DFT results

Within r²SCAN+rVV10, YOAt (P4/nmm) is found to have an average Bader charge of Y of 2.14 e, an average Bader charge of O of -1.44 e and an average Bader charge of At of -0.70 e.